Compound  Symmetry  Case  Theory  Result
monoclinic ordered WS1.75Se0.25  Pm  (001)-plane biaxial strain: -2.4%  PBE+D3(BJ)  maximum distance from W to its first-shell neighbors 2.519 Å; ε⊥ (normal to the (001) plane) 0.836 %
WMo3Se8  Imm2  +0.8% biaxial strain in the (010) plane  PBE+D3(BJ)  maximum distance from W to its first-shell neighbors 2.539 Å; ε⊥ (normal to the (010) plane) -0.314 %
orthorhombic ordered W0.5Mo0.5  Pmmm  (100)-plane biaxial strain: -3%  DFT-PBEsol  maximum distance from W to its first-shell neighbors 2.694 Å; ε⊥ (normal to the (100) plane) 2.420 %
orthorhombic WPdSi  Pnma  -  DFT-PBE  maximum distance from W to its first-shell neighbors 3.306 Å
monoclinic NbWSn2S8  Cm  uniaxial [100] strain of +1%  PBE+D3(BJ)  maximum distance from W to its first-shell neighbors 2.441 Å; average transverse strain -0.186 %
monoclinic ordered W0.5Mo0.5STe  Pm  uniaxial [010] strain of -1.6%  PBE+D3(BJ)  maximum distance from W to its first-shell neighbors 2.936 Å; average transverse strain 0.556 %
monoclinic ordered W0.25Mo0.75O3  Pm  (001)-plane biaxial strain: -1.5%  rev-vdW-DF2  maximum distance from W to its first-shell neighbors 2.008 Å; ε⊥ (normal to the (001) plane) 2.529 %
orthorhombic ordered W0.25Mo0.75Te2  Imm2  (010)-plane biaxial strain: -0.8%  rVV10  maximum distance from W to its first-shell neighbors 2.763 Å; ε⊥ (normal to the (010) plane) 0.473 %
monoclinic Hf4ZrW3C8  Cm  (001)-plane biaxial strain: +2.4%  DFT-PBEsol  maximum distance from W to its first-shell neighbors 2.353 Å; ε⊥ (normal to the (001) plane) -1.511 %
orthorhombic ordered W0.5Mo0.5Se2  Pmma  (100)-plane biaxial strain: +3%  PBE+D3(BJ)  maximum distance from W to its first-shell neighbors 2.554 Å; ε⊥ (normal to the (100) plane) -1.134 %
monoclinic TaW7  C2/m  (001)-plane biaxial strain: -0.75%  DFT-PBEsol  maximum distance from W to its first-shell neighbors 2.762 Å; ε⊥ (normal to the (001) plane) 0.673 %
orthorhombic ordered W0.75Mo0.25Se2  Pmm2  uniaxial [010] strain of +1.5%  PBE+D3(BJ)  maximum distance from W to its first-shell neighbors 2.537 Å; average transverse strain -0.072 %